First-principles data

Ni3Fe [P63/mmc], Al substituting for Fe, 1 in 6 by PBEsol+DMFT -> max. long-lived d moment (PM state) 2.465 Bohr magnetons, maximum instantaneous local moment of a d shell 2.716 Bohr magnetons
Mn2AuC [P63/mmc], neutral Au vacancy, 32-atom cell by PBEsol+DMFT -> max. long-lived d moment (PM state) 2.726 Bohr magnetons, maximum instantaneous local moment of a d shell 3.097 Bohr magnetons
VW$_2$TaS$_8$ [P3m1, No. 156], neutral S vacancy (site 2 of 8), 36-site supercell by PBEsol+DMFT -> max. long-lived d moment (PM state) 0.589 Bohr magnetons, maximum instantaneous local moment of a d shell 1.880 Bohr magnetons
MnHgTe$_2$ [R$\bar{3}$m, No. 166], (11$\bar{2}$0) surface plane, 3.8 Å slab by PBEsol+DMFT -> max. long-lived d moment (PM state) 4.299 Bohr magnetons, maximum instantaneous local moment of a d shell 4.354 Bohr magnetons
Mn2N [P-31m] by PBEsol+DMFT -> max. long-lived d moment (PM state) 1.667 Bohr magnetons, maximum instantaneous local moment of a d shell 2.547 Bohr magnetons
ScRhCoIn [F$\bar{4}$3m, No. 216], (110) surface plane, 4.4 Å slab by PBEsol+DMFT -> max. long-lived d moment (PM state) 0.623 Bohr magnetons, maximum instantaneous local moment of a d shell 1.504 Bohr magnetons, quasiparticle mass enhancement 1.724
Fe$_4$Pt$_2$Pd$_3$ [C2/m, No. 12] by PBEsol+DMFT -> max. long-lived d moment (PM state) 2.803 Bohr magnetons, maximum instantaneous local moment of a d shell 2.953 Bohr magnetons
CrRh$_2$Sb [I4/mmm, No. 139], substitutional Mn impurity at the Cr site, 1 of 8 replaced by PBEsol+DMFT -> max. long-lived d moment (PM state) 3.849 Bohr magnetons, maximum instantaneous local moment of a d shell 3.993 Bohr magnetons
FeTi$_2$Si$_2$ [P4/mbm, No. 127], (100) surface plane, 9.0 Å slab by PBEsol+DMFT -> max. long-lived d moment (PM state) 1.151 Bohr magnetons, maximum instantaneous local moment of a d shell 2.107 Bohr magnetons, quasiparticle mass enhancement 2.161
Hf$_5$TiC$_2$N$_4$ [P$\bar{3}$m1, No. 164] by PBEsol+DMFT -> max. long-lived d moment (PM state) 0.067 Bohr magnetons, maximum instantaneous local moment of a d shell 1.450 Bohr magnetons
TaV$_2$Ge$_6$ [C222, No. 21], (001) surface plane, 19.8 Å slab by PBEsol+DMFT -> max. long-lived d moment (PM state) 1.544 Bohr magnetons, maximum instantaneous local moment of a d shell 2.415 Bohr magnetons, quasiparticle mass enhancement 1.794
ScRh2Pt2In3 [Cm] by PBEsol+DMFT -> max. long-lived d moment (PM state) 0.064 Bohr magnetons, maximum instantaneous local moment of a d shell 1.151 Bohr magnetons, quasiparticle mass enhancement 1.055
VFePtPd [I$\bar{4}$m2, No. 119] by PBEsol+DMFT -> max. long-lived d moment (PM state) 2.178 Bohr magnetons, maximum instantaneous local moment of a d shell 2.564 Bohr magnetons
antiperovskite MgCo$_3$C [Pm$\bar{3}$m, No. 221], substitutional Li impurity at the Mg site, 1 of 8 replaced by PBEsol+DMFT -> max. long-lived d moment (PM state) 0.402 Bohr magnetons, maximum instantaneous local moment of a d shell 1.447 Bohr magnetons
Fe$_4$CoPt$_2$Ni [P4mm, No. 99] by PBEsol+DMFT -> max. long-lived d moment (PM state) 2.679 Bohr magnetons, maximum instantaneous local moment of a d shell 2.872 Bohr magnetons
ReB2-type RuB$_2$ [P6$_3$/mmc, No. 194] by PBEsol+DMFT -> max. long-lived d moment (PM state) 0.105 Bohr magnetons, maximum instantaneous local moment of a d shell 1.528 Bohr magnetons, quasiparticle mass enhancement 1.111
TaNbWVS$_8$ [Pmm2, No. 25] by PBEsol+DMFT -> max. long-lived d moment (PM state) 0.868 Bohr magnetons, maximum instantaneous local moment of a d shell 1.944 Bohr magnetons, quasiparticle mass enhancement 1.555
Mn$_2$Fe$_2$PdNi$_3$ [P4/mmm, No. 123] by PBEsol+DMFT -> max. long-lived d moment (PM state) 3.361 Bohr magnetons, maximum instantaneous local moment of a d shell 3.551 Bohr magnetons
W3MoGe2Si6 [C2/m], neutral Si vacancy (next to 3 Ge, 2 Si and 5 W), 36-atom cell by PBEsol+DMFT -> max. long-lived d moment (PM state) 0.099 Bohr magnetons, maximum instantaneous local moment of a d shell 1.684 Bohr magnetons
Mn$_5$CoNi$_4$ [P4/m, No. 83] by PBEsol+DMFT -> max. long-lived d moment (PM state) 3.615 Bohr magnetons, maximum instantaneous local moment of a d shell 3.752 Bohr magnetons
CaCr2Se4 [P2/m], neutral H interstitial, 28-atom cell by PBEsol+DMFT -> max. long-lived d moment (PM state) 3.860 Bohr magnetons, maximum instantaneous local moment of a d shell 3.982 Bohr magnetons
ZrNbTe$_4$ [C2/m, No. 12] by PBEsol+DMFT -> max. long-lived d moment (PM state) 0.257 Bohr magnetons, maximum instantaneous local moment of a d shell 1.779 Bohr magnetons
Hf$_2$Ti$_2$P$_5$ [C2/m, No. 12] by PBEsol+DMFT -> max. long-lived d moment (PM state) 0.029 Bohr magnetons, maximum instantaneous local moment of a d shell 1.555 Bohr magnetons, quasiparticle mass enhancement 1.075
Fe$_4$CoSb$_4$ [I4/m, No. 87] by PBEsol+DMFT -> max. long-lived d moment (PM state) 1.110 Bohr magnetons, maximum instantaneous local moment of a d shell 2.027 Bohr magnetons, quasiparticle mass enhancement 2.342